Crystal  Space group  Case  Functional  Remark  Result
wurtzite gallium nitride  -  As-on-Ga substitution (AsGa), net magnetization 1 μB (q = +1), 0 μB (q = 0)  DD-r2SCAN  one charge is never the lowest (negative U)  ΔQ (+1/0) 3.29 amu^½ Å; largest atomic displacement between the +1 and 0 charge states 0.57 Å
monoclinic HfO2  P21/c  interstitial Au, net spin 0 μB at charge +3 and 1 μB at charge +2  DFT-HSE06  one charge is never the lowest (negative U)  ΔQ (+3/+2) 2.17 amu^½ Å; largest atomic displacement between the +3 and +2 charge states 0.13 Å
alpha-quartz silica  -  Pt-on-Si substitution (PtSi), net magnetization 1 μB (q = -3), 0 μB (q = -4)  DD-r2SCAN  one charge is never the lowest (negative U); an unsure charge correction  ΔQ (-3/-4) 4.71 amu^½ Å; largest atomic displacement between the -3 and -4 charge states 0.66 Å
diamond cubic silicon  -  vacancy neighboring Cl in an interstitial position (V_Si–Cl_i), net magnetization 1 μB (q = +2), 0 μB (q = +1)  DFT-r2SCAN  may be a broken-symmetry spin state; one charge would lose its carrier to a band  ΔQ (+2/+1) 1.17 amu^½ Å; largest atomic displacement between the +2 and +1 charge states 0.15 Å
beta-silicon nitride  -  P-on-N substitution (PN), N sublattice position coordinated by 3 Si atoms, mean separation 1.74 Å, total spin magnetization 0 μB (charge state 0), 1 μB (charge state -1)  DFT-r2SCAN  one charge is never the lowest (negative U)  ΔQ (0/-1) 2.34 amu^½ Å; largest atomic displacement between the 0 and -1 charge states 0.26 Å
4H-silicon carbide  P63mc, #186  B-on-C substitution (BC), quasi-cubic C site, spin moment 2 μB in charge state +1 and 1 μB in charge state 0  DFT-HSE06  -  ΔQ (+1/0) 0.76 amu^½ Å; largest atomic displacement between the +1 and 0 charge states 0.07 Å